## MgScPt (P31m), point defect In_Mg, 1 out of 9
vdW-DF3-opt1 results
remark: doubtful: it includes the strain energy of another functional's geometry
energy of substitution: -0.1 eV

## D011 nickel trialuminide, point defect As_Al (3-fold site), 1 out of 24
PET-OMat-S (machine-learned potential) results
energy of substitution: 0.7 eV

## La2PdGe2 (C2/m), Ni substituting for Pd, 1 in 6
HSE results
energy of substitution: 1.0 eV

## YPt2Al3 (P-3m1), Zn substituting for Al, 1 in 27
r²SCAN results
energy of substitution: 0.5 eV

## tetragonal strontium hafnate, point defect Rh_Sr, 1 out of 6
MACE-MPA-0 (machine-learned potential) results
energy of substitution: 8.0 eV

## NbSe2 (P63/mmc), Br substituting for Se (site 2 of 2), 1 in 32
rVV10 results
remark: doubtful: the cells may differ in a second way, such as a distortion that only some of them made, so their differences needn't come from the stated change
energy of substitution: -0.7 eV

## AgZn2AlO4 (I-42m), point defect Pb_Al, 1 out of 4
r²SCAN results
energy of substitution: 6.7 eV

## 2H-molybdenum ditelluride, point defect Ge_Mo, 1 out of 8
r2SCAN+rVV10 results
energy of substitution: 3.4 eV

## In7GaTe4Se4 (Pm), point defect P_Te (site 1 of 4), 1 out of 8
HSE06+D3(BJ) results
remark: doubtful: it includes the strain energy of another functional's geometry
energy of substitution: 1.4 eV

## ZnIrF6 (R-3), point defect Sb_Ir, 1 out of 4
r2SCAN+rVV10 results
remark: doubtful: it includes the strain energy of another functional's geometry
energy of substitution: -4.1 eV

## MgAgBi (P4/nmm), point defect Se_Bi, 1 out of 8
HSE results
remark: doubtful: it includes the strain energy of another functional's geometry
energy of substitution: -0.4 eV

## Ga2PSb (P1), point defect In_Ga (site 4 of 6), 1 out of 12
GGA-PBEsol results
energy of substitution: 0.4 eV

## Pt2In3 (P-3m1), Mn substituting for Pt, 1 in 12
SevenNet-l3i5 (machine-learned potential) results
energy of substitution: 1.6 eV

## Sn3Br2I4 (P-3m1), point defect Sb_Sn (next to 3 Br and 3 I), 1 out of 12
TM results
remark: doubtful: it includes the strain energy of another functional's geometry
energy of substitution: 2.0 eV

## ilmenite-type magnesium titanate, point defect Na_Mg, 1 out of 8
r2SCAN+D3(BJ) results
remark: doubtful: it includes the strain energy of another functional's geometry
energy of substitution: 4.8 eV

## Ba2ZnBi2 (Cmc2_1), point defect Se_Bi (8-fold site), 1 out of 12
r²SCAN results
remark: doubtful
energy of substitution: -1.7 eV

## In4Al3As7 (Imm2), point defect Ge_As (next to 3 Al and 1 In), 1 out of 14
r2SCAN+D3(BJ)+SOC results
remark: doubtful: it includes the strain energy of another functional's geometry
energy of substitution: 1.8 eV

## Lu2Au2In (P4/mbm), point defect Zn_Au, 1 out of 12
PET-OMAD-S (machine-learned potential) results
energy of substitution: 0.8 eV

## Zr3Pd2Zn (P4mm), point defect Au_Pd (13-fold site), 1 out of 8
GGA-PBEsol results
energy of substitution: 0.3 eV

## Zr5Ru (C2/m), point defect Ti_Zr (13-fold site), 1 out of 30
rev-vdW-DF2 results
remark: doubtful: it includes the strain energy of another functional's geometry
energy of substitution: 0.3 eV

## HfPtAl (P-62m), Ag substituting for Pt (next to 3 Al and 6 Hf), 1 in 9
HSE results
energy of substitution: 3.0 eV

## Ti6ZnBi (Pm-3), point defect In_Bi, 1 out of 4
HSE results
energy of substitution: 0.0 eV

## V2HfTa2C5 (R3m), Si substituting for C (next to 3 Hf and 3 Ta), 1 in 20
HSE results
energy of substitution: 4.5 eV

## Co2Al5 (P6_3/mmc), point defect Sn_Al (next to 10 Al and 3 Co), 1 out of 20
vdW-DF results
remark: doubtful: it includes the strain energy of another functional's geometry
energy of substitution: 1.6 eV